Computed values

Within DFT (r2SCAN), an ordered alloy with Ge on 1 of 8 In sites in InP [F-43m] (neutral In7GeP8 cell of symmetry F-43m, in tension along [111], other stresses relaxed) is found to have a distance between the Ge-P neighbours that the load stretches most (at 0% tensile strain) of 2.466 Å, a distance between the Ge-P neighbours that the load stretches most (at 1% tensile strain) of 2.481 Å, a distance between the Ge-P neighbours that the load stretches most (at 2.5% tensile strain) of 2.509 Å, a distance between the Ge-P neighbours that the load stretches most (at 5% tensile strain) of 2.572 Å, a distance between the Ge-P neighbours that the load stretches most (at 7.5% tensile strain) of 2.648 Å and a distance between the Ge-P neighbours that the load stretches most (at 10% tensile strain) of 2.740 Å. the Si–N bond-breaking reaction between OH⁻ and a cluster mimicking silicon nitride (Si(OH)3-NH2) under aqueous conditions (6 added explicit waters, c(etchant) = 1 mol/L, along the associative path) was studied in LC-ωPBE-D3(BJ)/SMD//B3LYP-D4 (remark: this method missed its lab check; ωB97M-V's Si-N barriers are far below those from measured etch rates), where its Gibbs energy barrier at 25 °C (largest rise from the reactants or any minimum reached first) equals 46.6 kJ/mol and its log10 of the Eyring rate per bond in s⁻¹ (25 °C, 1 mol/L of etchant) equals 4.6. A freestanding [0001]-oriented nanowire, 0.82 nm in diameter, of Pd2Al3 [P-3m1] (wire stoichiometry Al10Pd7, 17 atoms in the 1D unit cell) was studied in PBEsol on rescaled r²SCAN geometries (remark: not checked against measurements), where its excess energy over the bulk crystal (0 K, surplus atoms referred to Pd metal) equals 0.796 eV/atom and its excess energy per nominal surface area (0 K, surplus atoms referred to Pd metal) equals 1.65 J/m². Within hybrid DFT (HSE06), the F_O-Hf_Al associate in theta-aluminum oxide [C2/m] (charge -1, spin 1/2, on the O site with 3 Al at a mean 1.83 Å and the Al site with 6 O at a mean 1.93 Å, about C1 symmetry, nucleus: O with 3 Al at 1.74 to 1.87 Å, 3.46 Å from the atom with the most spin) is found to have a net p spin on the atom (in its PAW sphere) of 0.010 electrons.